Computed values

Q: What does rev-vdW-DF2 give for a 4-atom W cluster on bare Si(100), with buckled dimers (p(2×2)) (lowest form found, unreacted with the surface) (remark: the same calculation in r2SCAN+rVV10 missed its lab check; an atom lies within the surface; a much lower form may have been missed; rests on an intact structure that is metastable against reacting with the surface; the flat form isn't level)?
A: The formation energy per metal atom (reference: bulk metal) is 1.83 eV, the per-atom atomization energy of the supported cluster, to free atoms and the bare surface is 6.91 eV and the energy required to break up into separate 2- and 2-atom clusters on the surface is 2.17 eV.

Task: estimate the rev-vdW-DF2 result for Ru5 adsorbed on NH₂-terminated α-cristobalite SiO₂(101) with 4.9 groups per nm² (lowest form found, unreacted with the surface) (remark: the same calculation in r2SCAN+rVV10 missed its lab check; may include a change of the surface itself; the surface is metastable, as it has a lower form).
Answer: formation energy per metal atom (reference: bulk metal) 3.08 eV and per-atom atomization energy of the supported cluster, to free atoms and the bare surface 4.08 eV

Q: What does GGA-PBEsol give for a 2-atom Rh cluster on chlorinated monoclinic HfO2(-111), with 2.3 terminal Cl and 6.9 bridging Cl per nm² (lowest form found, including any reaction with the surface) (remark: the same calculation in r2SCAN+rVV10 missed its lab check; an atom lies within the surface; it reacts with the surface, and a lower structure may well be missing)?
A: The formation energy per metal atom (reference: bulk metal) is 1.92 eV and the per-atom atomization energy of the supported cluster, to free atoms and the bare surface is 4.76 eV.

Task: estimate the r²SCAN+rVV10 result for 2-atom Mo cluster on a free-standing MoS₂ monolayer with 1/16 of the top-layer S atoms removed (lowest form found, unreacted with the surface) (remark: this method missed its lab check; rests on an intact structure that is metastable against reacting with the surface; the flat form isn't level).
Answer: formation energy per metal atom (reference: bulk metal) 2.36 eV and per-atom atomization energy of the supported cluster, to free atoms and the bare surface 3.63 eV

Q: What does r²SCAN+rVV10 give for Co_3 on TiN(111) whose next N layer is fully replaced by O (lowest form found, unreacted with the surface) (remark: this method missed its lab check; rests on an intact structure that is metastable against reacting with the surface; an idealized termination; the reference is hcp Co, though this method puts fcc lower)?
A: The formation energy per metal atom (reference: bulk metal) is 2.07 eV.